r2SCAN+D3(BJ) gives Hf3SSe3Te2 (Cm) a formation energy from the elements of -1.42 eV per atom.
r2SCAN+D3(BJ)-ATM gives Ag3AuLa6 (Amm2) a formation energy from the elements of -0.31 eV per atom.
HSE06 gives MoPtTi3 (Cmcm) (remark: doubtful: it includes the strain energy of another functional's geometry) a formation energy from the elements of -0.59 eV per atom.
HSE06 gives PdRh2 (I4/mmm) (remark: doubtful: it includes the strain energy of another functional's geometry) a formation energy from the elements of 0.08 eV per atom.